First-principles data

CdZnSe2 (space group I-42d), Se vacancy
functional: r2SCAN+rVV10 with HSE06 band edges
remark: further charges may be stable
zero-phonon line energy E$_{ZPL}$ for capture of a hole by the defect with charge +1: 1.26 eV
Franck-Condon shift d$_{FC}$ for capture of a hole by a center of charge +1: 1.26 eV
mean energy of the phonons coupled to hole capture by a centre of charge +1: 8 meV
lower bound to the Huang-Rhys S factor for hole capture at a centre in charge state +1: 155.9
ΔE$_{b}$ (classical, nonradiative hole capture, q = +1): 0.00 eV

ordered Hg$_{0.25}$Cd$_{0.75}$Se (space group P$\bar{4}$3m, #215), Se-on-Hg antisite defect
functional: r2SCAN+rVV10 with HSE06 band edges
no-phonon line energy for electron trapping by the defect in charge state +1: 0.68 eV
lattice reorganization energy λ (e⁻ capture, initial q = +1): 0.54 eV
mean energy of the phonons coupled to electron capture by a center of charge +1: 18 meV
configuration-coordinate crossing-point barrier for electron capture by the +1 charge state: 0.01 eV